Calculations on acetone adsorbed on Si0.5Ge0.5(100)-(2×1), with one H on each dimer atom (molecular adsorbate, areal density 0.82 nm⁻²) with ωB97M-V//r²SCAN+rVV10 (remark: not checked against measurements; one random arrangement of the alloy; at best metastable, as a reacted form is lower in r2SCAN+rVV10) yield an adsorption energy (negative if bound) of -0.45 eV. Calculations on Ta3S2 (tantalum sulfide) in Aem2, orthorhombic (geometry optimized at the r²SCAN level, axis convention c < a < b) with LAK + Boltzmann transport with a constant mean free path (remark: the same calculation in r2SCAN missed its lab check; its Fermi surface is small, so slight doping could change this greatly; so anisotropic that a polycrystal's value can lie far from the mean) yield an ordinary weak-field Hall coefficient at 295 K (negative if electron-like) (field along a) of 247 ×10⁻¹⁰ m³/C, an ordinary weak-field Hall coefficient at 295 K (negative if electron-like) (field along b) of 40.5 ×10⁻¹⁰ m³/C, an ordinary weak-field Hall coefficient at 295 K (negative if electron-like) (field along c) of -94.8 ×10⁻¹⁰ m³/C and an ordinary weak-field Hall coefficient at 295 K (negative if electron-like) (averaged over directions) of 64.4 ×10⁻¹⁰ m³/C. Calculations on the gas-phase dissociative electron attachment e⁻ + Bi(OtBu) → Bi + OtBu⁻ with B2GP-PLYP-D3(BJ)//ωB97X-D3(BJ) (remark: not checked against measurements) yield a thermochemical threshold energy at 0 K of 0.57 eV. With optB88-vdW//rev-vdW-DF2, we obtain for *BH3 + *Cl → *BH2 + *HCl on Ir(111) (remark: not checked against measurements) a reaction energy (each species adsorbed separately) of 1.11 eV.